Simulation summary

Formula	Space group	System	Functional	Remark	Result
ordered Sc₂Te₂.₅Se₀.₅	C2	-	r2SCAN meta-GGA	-	V/N 29.5 Å^3/atom
Ta₃Nb₈	C2/m	(001) surface, film 6.2 angstroms in thickness	SOGGA	doubtful: it includes the strain energy of another functional's geometry	surface energy σ 2.93 J/m2